First-principles data

| compound | space group | system | method | remark | electron work function [eV] | experiment |
|---|---|---|---|---|---|---|
| Sr<sub>4</sub>Mg<sub>3</sub> | - | slab cut parallel to the (110) plane, film thickness ~9 Å | DFT-r2SCAN | - | 2.71 | - |
| Ca4Sn2N | I41/amd | (001) surface, 21.5 Å film | DFT-PBEsol | - | 3.68 | - |
| NiAgZn<sub>4</sub>(100) slab | C2/m | 12.9 Å thin film | DFT-r2SCAN | - | 3.73 | - |
| Ti<sub>4</sub>NiAl<sub>7</sub>(001) slab | Immm | 6.0 Å thin film | DFT-PBEsol | - | 4.38 | - |
| MoTe<sub>2</sub> | - | niobium at the molybdenum position in a sheet, site fraction 1/12 | DFT-PBEsol | - | 5.00 | - |
| LaPdAuGe2 | - | (100) film, about 9 Å thick (on the ordered crystal's own axes) | TM | - | 4.07 | - |
| Zr<sub>4</sub>Cu<sub>3</sub>(101) slab | I4/mmm | 12.7 Å thin film | DFT (LDA) | - | 3.58 | - |
| V<sub>6</sub>Ga<sub>2</sub>C | - | slab cut parallel to the (101) plane, around 9 Å in thickness, indices relative to the ordered structure's axes | DFT-HSE06 | doubtful: this k-mesh is coarse for a metal | 4.26 | - |
| Nb<sub>3</sub>B<sub>4</sub>(100) slab | Immm | 4.7 Å thin film | DFT-HSE06 | - | 4.33 | Nb3B4 (Immm): work function = 3.89 eV (298 K) |
| RhAsP(110) slab | P2<sub>1</sub>/c | 8.0 Å thin film | HSEsol | - | 4.77 | - |
| GeSiCSn(010) slab | Pmm2 | 5.6 Å thin film | BEEF-vdW | doubtful | 4.79 | - |
| VCr8 | I4/mmm | (100) surface, 8.5 Å film | rMS-RPBEl | - | 4.06 | - |
| CaAu<sub>2</sub>GaAl | - | slab cut parallel to the (100) plane, ca. 8 Å thick, outermost aluminum exchanged for indium | MS-B86bl | - | 3.86 | - |
| Ge<sub>3</sub>Si<sub>2</sub>C(11-20) slab | P3m1 | 5.6 Å thin film | DFT-r2SCAN | - | 4.82 | - |
| Fe<sub>3</sub>Co<sub>3</sub>Ni(110) slab | I4mm | 6.9 Å thin film | DFT-PBEsol | - | 4.69 | - |
| WRu<sub>3</sub>Al<sub>2</sub> | - | slab cut parallel to the (110) plane, approx. thickness: 8 Å, orientation: {110} (parent cubic basis) | DFT-HSE06 | - | 4.93 | - |